crystal; space group; system; functional; remark; result
a free-standing (111) film of 3 cation layers cut from polar orthorhombic (Pca21) HfO2; -; polar axis c, 1×2 cell, with 1 × (O²⁻ added on the positive face and O²⁻ taken off on the negative face) per 90 Å² cell; r²SCAN+rVV10; not checked against measurements; "film-center polar displacement along the bulk polar direction divided by the bulk polar displacement 103 %; absolute in-plane polar displacement of the cations with respect to the anions at mid-film 0.222 Å; cation off-centering with respect to the anion sublattice in the middle of the film, toward the positive face 0.197 Å"
Ir; Fm-3m, #225; randomly located boron interstitial defects (B_i), N_defects/N_sites = 5.8/100, static ions, directional average; r²SCAN + Kubo-Greenwood on PBEsol geometries; "not checked against measurements; spin-orbit coupling, which is left out, would probably raise it"; "residual (zero-temperature) resistivity 10.6 μΩ-cm; residual electrical resistivity normalized by defect concentration 1.8 μΩ cm per % of sites"
diamond cubic Si; Fd-3m; interstitial Rh, in its lowest form at each charge; DFT (r2SCAN); -; "algebraically smallest eigenvalue of Pij, the elastic dipole tensor, in the 0 charge state (positive if the crystal expands) 0.4 eV; median of the three elastic dipole tensor eigenvalues for the defect with charge 0 (positive when the crystal tends to expand) 1.8 eV; maximum eigenvalue of the elastic dipole tensor Pij for q = 0 (positive = expansive) 4.2 eV"
TiN(111)/orthorhombic Hf0.5Zr0.5O2/TiN(111) stack; -; "added N atom (bonded to 3 Ti at 2.08 to 2.27 Å and 2 Hf at 2.14 to 2.30 Å; 1.4 Å outside the electrode's outer plane that the polarization points away from) at N on O's site (1.4 Å outside the electrode's outer plane that the polarization points away from) in a stack"; r²SCAN ΔSCF; "atoms' shifts narrowly missed their lab check; one small model of the interface; the stack's own moments are left out"; "N 1s binding energy relative to the Fermi level, calibrated to one measured line 396.86 eV; N 1s binding energy shift with respect to the average peak position within the electrode without the defect -0.20 eV"
gaseous Bi(vinyl)2⁺; -; singlet, cation of: divinylbismuth; ωB97X-D3(BJ); -; "Hirshfeld atomic charge of Bi 0.81 e; Hirshfeld charge on each vinyl ligand 0.10 e"
low-density amorphous InGaZnO4 (5.24 g/cm³); -; 96 O atoms, sample 4, generated by quenching, no defect introduced; r²SCAN with semicore states; "such values missed their lab check; a learned potential made the glass"; "overall mean magnitude of the ¹⁷O NMR quadrupolar coupling C_Q 4.26 MHz; average absolute nuclear quadrupole coupling constant (C_Q) of ¹⁷O for the 69 sites with 3-fold metal coordination 4.96 MHz; average absolute nuclear quadrupole coupling constant (C_Q) of ¹⁷O for the 27 sites with 4-fold metal coordination 2.46 MHz"
interstitial O in amorphous In-Ga-Zn oxide (In:Ga:Zn = 1:1:2); -; at a site where it rests at charge 0 as a peroxide ion, with O bonded to Ga at 1.93 Å, In at 2.19 Å, and O bonded to In at 2.07 Å, Zn at 2.20 Å, Fermi level at the conduction band minimum, against ½O2; hybrid DFT (HSE06); "a learned potential made the glass; not checked against measurements, and a related check on crystals missed; one site in one model"; "formation energy of the defect in the 0 charge state 1.15 eV; formation energy of the defect in the -2 charge state -0.71 eV"
interstitial H in amorphous Ga-Zn oxide (Ga:Zn = 1:5); -; charge -1, with H bonded to Zn at 1.70 Å, Zn at 1.76 Å, and 2.80 Å from the nearest O; DFT (r2SCAN); "a learned potential made the glass; this method's wavenumbers just missed their lab check"; "highest hydrogen mode frequency, harmonic 1513 cm^-1; Bader charge on H -0.46 e"
surface reaction CH3C(C)CHC(CH2)CH2* + O* ⟶ CH3C(C)CC(CH2)CH2* + OH* on the Ru(10-15) slab; -; -; RPBE//rev-vdW-DF2; not checked against measurements; reaction energy with each species adsorbed separately 0.49 eV
a 6-atom Mo cluster on bare AlN(10-10); -; unreacted with the surface; r²SCAN+rVV10; "this method missed its lab check; a larger cell may hold a lower, longer shape; the flat form isn't level"; energy of the heaped or upright form less the flat-lying form 0.89 eV
alpha-quartz SiO2; P3221; B on Si's site next to interstitial H, in its lowest form at each charge; hybrid DFT (HSE06); not checked against measurements; "relaxation volume ΔV_rel of the 0 charge state -5.1 Å3; dE_f/dε for biaxial strain in the (001) plane, tension positive, q = 0 18 meV/%; strain sensitivity of the defect formation energy under [100] uniaxial tensile stress, signed minimum over orientations (q = 0) -15 meV/%; strain derivative of the defect formation energy for uniaxial stress along [100] (tensile strain positive), charge state 0, maximum over defect orientations 41 meV/%"
CaF2(111) slab; -; reaction Ca(acac)* + F* + Hacac(g) → Ca(acac)2* + HF(g) at a top Ca atom (originally bonded to 7 F), 1.52 nm² slab cell; ωB97M-V//r²SCAN+rVV10; "not checked against measurements; crowded by its periodic images"; reaction energy of ligand uptake 0.29 eV